Simulation summary

| Crystal | Symmetry | Case | Theory | Remark | Result | experiment |
|---|---|---|---|---|---|---|
| TiV3C2As2 | P3m1 | (01-11) surface | r2SCAN meta-GGA | - | γ_surf 1.9 J/m2 | - |
| double perovskite Ba2YSbO6 | Fm-3m | - | r2SCAN meta-GGA | - | ρ 6.44 g/cm3; formation energy with respect to competing phases -110 meV/atom; cohesive energy of the solid 5.73 eV per atom | - |
| Ti4Rh3 | R-3 | - | r2SCAN meta-GGA | - | mean formation energy of a set of vacancies 0.80 eV | - |
| MgB7 | Imma | Co_B defect | the study of a defect (r2SCAN, against HSE06's band edges) | - | formation energy of the defect with the Fermi level at mid-gap, under growth conditions that favour it 2.78 eV | - |
| Mg8Cd7ZnO16 | P-1 | - | r2SCANh | - | net spin moment 0.0 Bohr magnetons per atom | - |
| Na2ReO3 | P21/m | - | r2SCAN+rVV10 | - | incompressibility 127 GPa | - |
| Ti4CoPd | P4/mmm | - | r2SCAN+rVV10 | - | incompressibility 150 GPa | - |
| hexagonal Pd2Ge | P-62m | (11-21) surface, sites: 1 | RPA, on RPBE's structures | - | ΔE_H* (RPA) -0.39 eV | - |
| TiSi2O6 | C2/c | (10-1) surface | r2SCAN+rVV10 | - | γ_surf 1.2 J/m2 | - |
| TlAgCdTe3 | Cm | - | r2SCAN+rVV10 | - | net spin moment 0.0 Bohr magnetons per atom | - |
| tapiolite-(Mn) (MnTa2O6) | - | - | r2SCAN meta-GGA | - | ρ 8.05 g/cm3; formation energy with respect to competing phases 8 meV/atom; cohesive energy of the solid 6.91 eV per atom | MnTa2O6 (columbite, Pbcn): density 8.02 g/cm³ (X-ray density) |
| KGe3Te4(111) surface | Cmmm | - | r2SCAN+rVV10 | perhaps lowered by a distortion | γ_surf 0.2 J/m2 | - |